First-principles data

At the HSE06 (partly with r²SCAN force constants) + T-matrix and Boltzmann transport level, La on Zn's site in ZnInGaO4 [R3m] (ordered model, charge +1, no free-carrier scattering, 1e20 defects/cm³, averaged over directions) (remark: the same calculation in r2SCAN missed its lab check on dopants that give free carriers; the defect's scattering is probably a little low; the real, disordered material conducts heat much less well) shows a lattice thermal conductivity at 300 K (with only the defect's force-constant change) of 16.9 W/(m K).
According to r²SCAN+rVV10//rev-vdW-DF2, the dissociation of adsorbed HCOOH into adsorbed HCOO and H on CO-precovered Rh(111) (6.0 CO per nm²) (slab cell with a surface area of 1.01 nm²) (remark: not checked against measurements; the slab's lower magnetic state isn't used) has a reaction energy (each species adsorbed separately) of -0.52 eV.
According to ωB97M-V//ωB97X-D3(BJ), the gas-phase reaction e + CrCl₄ → CrCl₃ + Cl⁺ + 2e (remark: not checked against measurements) has a thermochemical threshold energy at 0 K of 15.25 eV.
According to RPBE//rev-vdW-DF2, the surface reaction CoHCl_ads → CoCl_ads + H_ads on single-crystal Co(0001) (remark: this method puts whole depositions too far uphill) has a reaction energy (each species adsorbed separately) of -0.34 eV.
According to r2SCAN, an In atom (bonded to 6 O; 3.77 Å from the defect) at an O vacancy (charge +2; the missing O was bonded to 2 In and 2 Zn; nearest metals In at 2.2 Å, In at 2.3 Å, Zn at 2.4 Å, Zn at 2.8 Å and Zn at 3.0 Å) in amorphous In-Ga-Zn-O (In:Ga:Zn = 3:1:1) (remark: such values missed their lab check, which had only other elements; a learned potential made the glass) has a quadrupole coupling C_Q of ¹¹⁵In of -244 MHz and a field-gradient asymmetry η of 0.30.
At the r²SCAN+rVV10 level, Zn-Ta co-doped wurtzite AlN with 4.17% Zn and 2.08% Ta on the cation sites (zero stress, one Al₄₅Zn₂TaN₄₈ SQS supercell, best unconstrained minimum-energy path found for switching 48 f.u.) shows a volume per cation site (at the transition state) of 21.41 Å³, a c/a ratio (at the transition state) of 1.612 and a computed band gap (at the transition state) of 3.0 eV.
At the optB88-vdW//rev-vdW-DF2 level, the H-elimination step cyclo[CCHCH(O)CH₂CH₂CH]* → cyclo[CCCH₂CH₂CH(O)CH]* + H* on an Ru(0001) slab (remark: not checked against measurements) shows a reaction energy (each species adsorbed separately) of -0.05 eV.
At the PBEsol ΔSCF on r²SCAN+rVV10 geometries level, a surface Ir atom (bonded to 9 Ir, and to C of the adsorbate; 1.1 Å below the adsorbate-free surface's top heavy atom) beside intact adsorbed (1,3-cyclohexadiene)(methylcyclopentadienyl)iridium on Ir(111)-(2×2) with 0.25 ML of O in fcc sites (adsorption density 0.98 nm⁻²) (remark: its lab check passed, but had no case like this) shows a core-level Ir 4f7/2 binding energy (from the Fermi level, calibrated to one measured line) of 60.49 eV and a core-level Ir 4f7/2 binding-energy shift (relative to the substrate's own line) of -0.32 eV.
At the r²SCAN + transition-state theory level, interstitial H in amorphous In-Ga-Zn oxide (In:Ga:Zn = 1:3:2) (remark: a learned potential made the glass; the activation energy is too high, to judge by measurements) shows a standard deviation over samples of the activation energy of the defect's diffusivity (charge +1, 100 to 400 °C) of 0.18 eV.
At the RPBE level, interstitial N in Al₃Lu [Pm3̄m, cubic] (remark: not checked against measurements) shows a formation energy relative to that of N's most stable site (extreme Al-rich limit, where a native defect costs no energy) of 0.21 eV, a formation energy relative to that of N's most stable site (extreme Lu-rich limit, where a native defect costs no energy) of 0.03 eV and a formation energy relative to that of N's most stable site (chemical potentials midway between their two extremes) of 0.00 eV.
According to PBEsol, rutile TiO2 with 2 La for Ti and 1 O vacancy in 8 formula units (lowest arrangement found, (001) film at 0% biaxial strain, space group P1, the ideal rutile cell's axes a ≤ b) (remark: not checked against measurements; the rutile cell is partly reconstructed) has a lattice constant a of 5.105 Å, a lattice constant b of 5.124 Å, a lattice constant c of 3.043 Å, a volume per formula unit of 38.57 Å³ and a largest deviation of a cell angle from 90° of 13.5 degrees.
According to HSE06-D3(BJ)//r²SCAN+rVV10 with a ωB97M-V cluster correction, the etch step (*O)3Si(CF3) + HCl(g) → (*O)2SiCl(CF3) + *OH (HCl breaking the Si-O back bond) on α-cristobalite SiO2(101) with 4.9 single silanols per nm² (1.63 nm² cell) (remark: not checked against measurements) has an adsorption energy before reaction (negative if bound) of -0.39 eV and a reaction energy (from the separated reactants to the product) of 0.30 eV.
At the harmonic transition-state theory on RPBE//rev-vdW-DF2 level, the reaction CH3CH* → CH3* + CH* on Si-terminated TiSi(210) (axes b < c < a) shows a log10 of the forward rate constant in s⁻¹ (200 °C) of -2.9, a log10 of the forward rate constant in s⁻¹ (300 °C) of 0.1, a log10 of the forward rate constant in s⁻¹ (400 °C) of 2.2 and a log10 of the backward rate constant in s⁻¹ (300 °C, per site at unit coverages) of 4.7.
At the r²SCAN+rVV10 level, one K atom on free-standing monolayer h-BN with a six-atom hole (one ring) (remark: this method missed its lab check; the saddle is unconfirmed) shows an energy relative to the free atom (at the transition state for passing through) of -3.36 eV, an energy relative to bulk K (at the transition state for passing through) of -2.44 eV and an energy relative to an adatom on the pristine sheet (at the transition state for passing through) of -3.17 eV.
At the ωB97M-V//ωB97X-D3(BJ) level, the gas-phase dissociative ionization e⁻ + NiBr(NH2) → NiBr⁺ + NH2 + 2 e⁻ (remark: not checked against measurements; a ground state's spin is unsure) shows a thermochemical threshold energy at 0 K of 11.96 eV.
According to r2SCAN, an In atom (neighbours O at 2.06, 2.10, 2.28 and 2.33 Å; H at 1.72 Å; nearest metal Zn at 3.06 Å; 1.72 Å from the defect) at an O vacancy holding two H (charge +2; as one H on metal and a hydroxyl; the missing O was bonded to 2 In and 2 Zn; nearest metals In at 2.0 Å, Zn at 2.5 Å, In at 2.8 Å, Zn at 3.1 Å and Zn at 3.5 Å) in amorphous In-Ga-Zn oxide (In:Ga:Zn = 1:1:2) (remark: not checked against measurements; a learned potential made the glass; without the cell's charged background, about 0.2 eV higher per unit of positive charge; with the core hole its sign may differ) has an initial-state In 1s binding-energy shift (relative to its element's mean in the defect-free film) of 0.42 eV and an initial-state In 1s binding-energy shift (relative to the same atom without the defect) of 0.15 eV.